Calculated properties

| Formula | Symmetry | System | Method | Remark | Energy of the overall reaction per atom removed [eV] |
|---|---|---|---|---|---|
| Al2O3 bulk | R-3c | etch reaction 1/2 Al2O3(s) + 3 HCl(g) + DME(g) → AlCl3(DME)(g) + 1.5 H2O(g) (DME = 1,2-dimethoxyethane) | HSE06-D3(BJ)//r2SCAN+rVV10 | only r2SCAN+rVV10 has a lab check's verdict | 0.17 |
| HfF4(100) surface with one added formula unit of HfF4 | - | reaction Hf* + 4 F* + 4 HBr(g) → HfBr4(g) + 4 HF(g) at the added Hf atom (originally bonded to 6 F), 1.52 nm² surface cell | HSE06-D3(BJ)//r2SCAN+rVV10 | r2SCAN+rVV10 missed its lab check on which materials etch | 2.10 |
| GaF3(01-12) at its sixfold site | - | reaction Ga* + 3 F* + 3 Zn(C2H5)2(g) → Ga vacancy + Ga(C2H5)3(g) + 3 ZnF(C2H5)(g) at a top Ga atom (originally bonded to 6 F), 2.01 nm² cell | RPBE//r2SCAN+rVV10 | r2SCAN+rVV10 missed its lab check on which materials etch | 1.37 |
| CuCl bulk | F-43m | etch reaction CuCl(s) + HCOOH(g) → Cu(HCOO)(g) + HCl(g) | ωB97M-V//r2SCAN+rVV10 | only r2SCAN+rVV10 has a lab check's verdict | 3.00 |
| amorphous ZrF4 | - | reaction Zr* + 4 F* + CO(g) → Zr vacancy + ZrF4(CO)(g) at a top Zr atom (originally bonded to 6 F), 1.39 nm² cell | ωB97M-V//r2SCAN+rVV10 | not checked against measurements; one site of one small amorphous model | 2.68 |
| bulk LaCl3 | P63/m | etch reaction LaCl3(s) + SMe2(g) → LaCl3(SMe2)(g) | rev-vdW-DF2//r2SCAN+rVV10 | only r2SCAN+rVV10 has a lab check's verdict | 2.14 |
| YF3(010) with one added YF3 unit | - | reaction Y* + 3 F* + 2 Hhfac(g) → YF(hfac)2(g) + 2 HF(g) at the added Y atom (originally bonded to 6 F), 1.66 nm² cell | RPBE//r2SCAN+rVV10 | r2SCAN+rVV10 missed its lab check on which materials etch | 1.01 |
| bulk FeCl2 | C2/m | etch reaction FeCl2(s) + pyridine(g) → FeCl2(py)(g) (py = pyridine) | RPBE//r2SCAN+rVV10 | only r2SCAN+rVV10 has a lab check's verdict | -0.30 |
| fluorinated m-HfO2(-111) with 18.3 F/nm² | - | reaction Hf* + 4 F* + 3 Si(CH3)3(OCH3)(g) → Hf vacancy + HfF(OCH3)3(g) + 3 SiF(CH3)3(g) at a top Hf atom (originally bonded to 6 F; already out on the surface, 6.3 Å from its lattice site), restructured surface, 1.31 nm² supercell | rev-vdW-DF2//r2SCAN+rVV10 | r2SCAN+rVV10 missed its lab check on which materials etch; the surface has many rebuilt forms, and lower ones may exist; the surface is metastable, as it has a lower form | 1.74 |
| ScF3 bulk | Pm-3m | etch reaction ScF3(s) + Hdmae(g) → ScF2(dmae)(g) + HF(g) (dmae = 2-dimethylaminoethoxide) | r2SCAN+rVV10 | - | 3.26 |
| α-AlF3(01-12) carrying one AlF3 adspecies | - | reaction Al* + 3 F* + 3 Htfac(g) → Al(tfac)3(g) + 3 HF(g) (tfac = trifluoroacetylacetonate) at the added Al atom (originally bonded to 5 F), 1.92 nm² surface cell | ωB97M-V//r2SCAN+rVV10 | r2SCAN+rVV10 missed its lab check on which materials etch | 1.82 |
| (01-12) facet of InF3 | - | reaction In* + 3 F* + PEt3(g) → In vacancy + InF3(PEt3)(g) at a top In atom (originally bonded to 6 F), 1.17 nm² surface cell | RPBE//r2SCAN+rVV10 | not checked against measurements | 1.94 |
| (0001) facet of LaF3 | - | reaction La* + 3 F* + 2 CH3SH(g) → La vacancy + LaF(SCH3)2(g) + 2 HF(g) at a top La atom (originally bonded to 9 F), 1.33 nm² surface cell | r2SCAN+rVV10 | this method missed its lab check on which materials etch | 8.14 |
| (001) facet of SnF4 | - | reaction Sn* + 4 F* + 2 SiBr4(g) → Sn vacancy + SnF2Br2(g) + 2 SiFBr3(g) at a top Sn atom (originally bonded to 6 F), 1.65 nm² surface cell | RPBE//r2SCAN+rVV10 | r2SCAN+rVV10 missed its lab check on which materials etch | -0.57 |
| MnCl2(10-14) | - | reaction Mn* + 2 Cl* + Hacnac(g) → Mn vacancy + MnCl(acnac)(g) + HCl(g) (acnac = 4-iminopent-2-en-2-olate) at a top Mn atom (originally bonded to 5 Cl), 1.58 nm² cell | HSE06-D3(BJ)//r2SCAN+rVV10 | r2SCAN+rVV10 missed its lab check on which materials etch | 2.99 |
| (001) facet of CuCl2 | - | reaction Cu* + 2 Cl* + 2 NH3(g) → Cu vacancy + Cu(NH2)2(g) + 2 HCl(g) at a top Cu atom (originally bonded to 4 Cl), 1.67 nm² surface cell | r2SCAN+rVV10 | this method missed its lab check on which materials etch; a lower magnetic state may exist | 5.05 |